Simulation summary

Calculations on AgMn₂GaTe₄ [I4̄2m] with GGA-PBEsol (remark: not the ground state) yield a magnetic moment of 1.22 Bohr magnetons per atom.
Calculations on BeCd₄S₅ [I4̄] (+2.25% biaxial strain in the (001) plane) with GGA-PBEsol yield an average electron effective mass of 0.16 m₀.
Calculations on Ag₂Co₅Cu [Cmmm] with GGA-PBEsol (remark: without LO-TO splitting) yield a highest optical phonon frequency at Γ of 278 cm⁻¹.
Calculations on Hf₃ZrO₈ [I4̄2m] with vdW-DF-cx yield an atomic volume of 11.1 Å³/atom.